First-principles data

MoO2Cl2 adsorbed on a full inhibitor layer of 1,2,4-triazole (bound by triazole → C2H2N3* + ½ H2; 5.6 per nm²), less one molecule per cell, on clean TiN(100) surface (1.78 nm² cell) was studied in transition-state theory on r2SCAN+rVV10 (remark: not checked against measurements; with estimated vibrations), where its Arrhenius activation energy E_a,des for desorption of the intact molecule, T = 400 °C equals 1.93 eV, its log10 of the prefactor of molecular desorption in s⁻¹ at 400 °C equals 19.1, its common logarithm of k_des in s⁻¹ for the molecularly adsorbed species leaving intact at 250 °C equals 0.5, its common logarithm of k_des in s⁻¹ for the molecularly adsorbed species leaving intact at 400 °C equals 4.7 and its common logarithm of k_des in s⁻¹ for the molecularly adsorbed species leaving intact at 550 °C equals 7.3. HfI4 adsorbed on a-Si3N4 with 4.3 NH2/nm² and 4.3 NH/nm² (1.16 nm² cell) was studied in transition-state theory on rev-vdW-DF2//r2SCAN+rVV10 (remark: not checked against measurements; includes a surface proton's move; one patch of a glass that a learned potential made; the slab has a lower form), where its Arrhenius activation energy E_a,des for desorption of the intact molecule, T = 250 °C equals 1.92 eV, its common logarithm of k_des in s⁻¹ for the molecularly adsorbed species leaving intact at 150 °C equals -4.4, its common logarithm of k_des in s⁻¹ for the molecularly adsorbed species leaving intact at 250 °C equals 0.0, its common logarithm of k_des in s⁻¹ for the molecularly adsorbed species leaving intact at 350 °C equals 2.9 and its common logarithm of k_des in s⁻¹ for the molecularly adsorbed species leaving intact at 450 °C equals 5.0. Within transition-state theory on rev-vdW-DF2//r2SCAN+rVV10, tricarbonyl(2,3-dimethylbutadiene)ruthenium adsorbed on clean (110) facet of W (1.13 nm² cell) (remark: this method missed its lab check on desorption) is found to have an Arrhenius activation energy E_a,des for desorption of the intact molecule, T = 250 °C of 5.04 eV, a common logarithm of k_des in s⁻¹ for the molecularly adsorbed species leaving intact at 150 °C of -38.3, a common logarithm of k_des in s⁻¹ for the molecularly adsorbed species leaving intact at 250 °C of -26.8, a common logarithm of k_des in s⁻¹ for the molecularly adsorbed species leaving intact at 350 °C of -19.1 and a common logarithm of k_des in s⁻¹ for the molecularly adsorbed species leaving intact at 450 °C of -13.5. HfCl4 adsorbed on a full inhibitor layer of butylphosphonic acid (bound by BuPO3H2 → PC4H10O3* + ½ H2; 5.7 per nm²) on bare Ru(0001) (1.57 nm² cell) was studied in transition-state theory on optB88-vdW//r2SCAN+rVV10 (remark: not checked against measurements; the reference layer relaxed to a lower form; with estimated vibrations), where its Arrhenius activation energy E_a,des for desorption of the intact molecule, T = 250 °C equals 0.57 eV, its common logarithm of k_des in s⁻¹ for the molecularly adsorbed species leaving intact at 150 °C equals 9.7, its common logarithm of k_des in s⁻¹ for the molecularly adsorbed species leaving intact at 250 °C equals 11.0 and its common logarithm of k_des in s⁻¹ for the molecularly adsorbed species leaving intact at 350 °C equals 11.9. Within transition-state theory on ωB97M-V//r2SCAN+rVV10, bis(acetylacetonato)dicarbonylruthenium adsorbed on a full inhibitor layer of bis(dimethylamino)dimethylsilane (bound by SiMe2(NMe2)2 + H* → SiC4H12N* + C2H7N; 2.1 per nm²), less one molecule per cell, on amorphous SiO2 with 4.1 OH per 100 Å² of surface (1.45 nm² cell) (remark: not checked against measurements; one patch of a glass that a learned potential made; the reference layer relaxed to a lower form; the slab has a lower form; with estimated vibrations) is found to have an Arrhenius activation energy E_a,des for desorption of the intact molecule, T = 250 °C of 1.21 eV, a common logarithm of k_des in s⁻¹ for the molecularly adsorbed species leaving intact at 150 °C of 4.3, a common logarithm of k_des in s⁻¹ for the molecularly adsorbed species leaving intact at 250 °C of 7.1 and a common logarithm of k_des in s⁻¹ for the molecularly adsorbed species leaving intact at 350 °C of 8.9. Within transition-state theory on rev-vdW-DF2//r2SCAN+rVV10, Mo(CO)6 adsorbed on a full inhibitor layer of acetic acid (bound by AcOH + OH* → C2H3O2* + H2O; 5.4 per nm²), less one molecule per cell, on amorphous Al2O3 with 7.2 OH per nm² (1.11 nm² cell) (remark: not checked against measurements; one patch of a glass that a learned potential made; the reference layer relaxed to a lower form; the slab has a lower form; with estimated vibrations) is found to have an Arrhenius activation energy E_a,des for desorption of the intact molecule, T = 250 °C of 0.45 eV, a common logarithm of k_des in s⁻¹ for the molecularly adsorbed species leaving intact at 150 °C of 11.1, a common logarithm of k_des in s⁻¹ for the molecularly adsorbed species leaving intact at 250 °C of 12.1 and a common logarithm of k_des in s⁻¹ for the molecularly adsorbed species leaving intact at 350 °C of 12.8. Within transition-state theory on r2SCAN+rVV10, tetrakis(dimethylamido)hafnium adsorbed on a full inhibitor layer of methanethiol (bound by MeSH + OH* → CH3S* + H2O; 3.3 per nm²), less one molecule per cell, on amorphous HfO2 with 6.7 OH per 100 Å² of surface (1.19 nm² cell) (remark: not checked against measurements; one patch of a glass that a learned potential made; with estimated vibrations) is found to have an Arrhenius activation energy E_a,des for desorption of the intact molecule, T = 250 °C of 1.13 eV, a log10 of the prefactor of molecular desorption in s⁻¹ at 250 °C of 19.1, a common logarithm of k_des in s⁻¹ for the molecularly adsorbed species leaving intact at 150 °C of 5.6, a common logarithm of k_des in s⁻¹ for the molecularly adsorbed species leaving intact at 250 °C of 8.2 and a common logarithm of k_des in s⁻¹ for the molecularly adsorbed species leaving intact at 350 °C of 9.9.